{"formula": "alpha-cristobalite SiO2 (101) surface carrying 4.9 × 10¹⁴ single silanols/cm²", "case": "band of the O-H stretch of hydrogen-bonded OH bonded to Si (the lower in wavenumber of 2 such; one mode per cell) at the reacting site after the step O-H* + SiMe3(NC4H8) → O-SiMe2(NC4H8)* + CH4, cell area 1.6 nm²", "xc": "rev-vdW-DF2", "remark": "the product may have lower forms", "average bond length for the stretching mode [angstrom]": 1.057}
{"formula": "β-Si3N4(0001) with surface densities of 6.0 nm⁻² for NH2 and 6.0 nm⁻² for NH", "case": "band of the C-H stretch of CH bonded to two C and Ru (5 modes per cell) at the reacting site after the step N-H* + RuCp2 → N-Ru(C5H5)* + CpH, cell area 1.5 nm²", "xc": "rev-vdW-DF2", "remark": "the product may have lower forms", "average bond length for the stretching mode [angstrom]": 1.090}
{"formula": "adsorbate-free (-111) face of monoclinic-phase HfO2", "case": "band of the symmetric C-H stretch of CH3 bonded to Si (the lower in wavenumber of 2 such; one mode per cell) at the reacting site after the step SiMe2(NMe2)2 → SiMe2(NMe2)* + NMe2*, cell area 1.3 nm²", "xc": "rev-vdW-DF2", "remark": "the product may have lower forms", "average bond length for the stretching mode [angstrom]": 1.107}
{"formula": "bare MgO(100)", "case": "band of the O-Si stretch of Si bonded to three C and O (one mode per cell) at the reacting site after the step SiMe3(NMe2) → SiMe3* + NMe2*, cell area 1.4 nm²", "xc": "rev-vdW-DF2", "remark": "the product may have lower forms", "average bond length for the stretching mode [angstrom]": 1.718}
{"formula": "Si(100)-(2×1):H,NH2 (one of each per dimer, NH2 at the same end of every dimer in a row)", "case": "band of the antisymmetric C-H stretch of CH3 bonded to C (6 modes per cell) at the reacting site after the step N-H* + Hf(NEtMe)4 → N-Hf(NEtMe)3* + HNEtMe, cell area 1.2 nm²", "xc": "r2SCAN+rVV10", "remark": "the product may have lower forms", "average bond length for the stretching mode [angstrom]": 1.094, "longitudinal Cartesian force constant between the bonded atoms [eV/Å²]": 29.6}
{"formula": "bare Ru(0001)", "case": "band of the antisymmetric C-H stretch of CH2 bonded to C and three Ru (one mode per cell) at the reacting site before the step ZnEt* → Zn* + Et* (earlier: ZnEt2 dissociates at its bond to Et), 1.0 nm² cell", "xc": "rev-vdW-DF2", "average bond length for the stretching mode [angstrom]": 1.164}
{"formula": "amorphous InGaZnO4 with 6.9 OH/nm²", "case": "band of the Mo-O stretch of O bonded to Ga and Mo (the higher in wavenumber of 2 such; one mode per cell) at the reacting site after the step O-MoO2Cl* + H2O → O-MoO2(OH)* + HCl (earlier: MoO2Cl2 binds at O-H and loses Cl as HCl), cell area 1.2 nm²", "xc": "GGA-PBEsol", "remark": "one small patch, and a learned potential made the glass; the product may have lower forms", "average bond length for the stretching mode [angstrom]": 1.740}
{"formula": "bare Mo(110) surface", "case": "band of the antisymmetric Mo-C stretch of C bonded to Co, three Mo and O (mixed with the Co-C stretch of C bonded to Co, three Mo and O; the lower in wavenumber of 2 such; one mode per cell) at the reacting site after the step CoCp(CO)2 → Co(C5H5)(CO)* + CO*, cell area 1.1 nm²", "xc": "r2SCAN+rVV10", "remark": "the product may have lower forms", "average bond length for the stretching mode [angstrom]": 2.235, "longitudinal Cartesian force constant between the bonded atoms [eV/Å²]": 3.9, "proportion of the band due to the named motion [%]": 44}
{"formula": "hydroxylated α-Al2O3(0001), with 15.3 bridging OH per nm²", "case": "band of the Al-O stretch of OH bonded to two Al (one mode per cell) at the reacting site after the step O-H* + RuCp2 → O-Ru(C5H5)* + CpH, 1.4 nm² cell", "xc": "r2SCAN+rVV10", "remark": "the product may have lower forms", "average bond length for the stretching mode [angstrom]": 1.826, "longitudinal Cartesian force constant between the bonded atoms [eV/Å²]": 9.8}
{"formula": "Ge(111) with each topmost Ge atom capped by a single H", "case": "band of the antisymmetric Si-C stretch of CH3 bonded to Si (mixed with the rock of CH3 bonded to Si; 2 modes per cell) at the reacting site after the step Ge-H* + SiMe3(NMe2) → Ge-SiMe3* + HNMe2, cell area 1.2 nm²", "xc": "GGA-PBEsol", "remark": "the product may have lower forms", "average bond length for the stretching mode [angstrom]": 1.875}
{"formula": "O/Ir(111) at θ = 1/4 ML, fcc hollow sites, (2×2)", "case": "band of the C-H stretch of CH bonded to two C and Pt (3 modes per cell) at the reacting site after the step Pt(MeCp)Me3 → C9H15Pt* + H* (Pt(MeCp)Me3 dissociates at a C-H bond of the ring's methyl), cell area 1.0 nm²", "xc": "rev-vdW-DF2", "remark": "the product may have lower forms", "average bond length for the stretching mode [angstrom]": 1.090}
{"formula": "clean Si0.75Ge0.25(001)-2×1", "case": "band of the symmetric As-H stretch of AsH2 bonded to Si (one mode per cell) at the reacting site after the step AsH3(g) → AsH2* + H* (at the two atoms of one dimer (bare Si and bare Si)), cell area 2.4 nm²", "xc": "GGA-PBEsol", "remark": "the product may have lower forms", "average bond length for the stretching mode [angstrom]": 1.538}